Simulation summary

r²SCAN+rVV10 predicts that GdInO3(10-10) covered by Ag(100) (remark: this method failed a lab check: work of separation) has a work per unit area to separate the interface into two free surfaces of 1.01 J/m^2. r²SCAN+rVV10 predicts that Fm-3m CaO(100) on C2/c BiO2(11-1) has a work per unit area to separate the interface into two free surfaces of 0.674 J/m^2, a minimum interfacial distance of 2.35 Å and an interfacial dipole shift of -0.974 eV.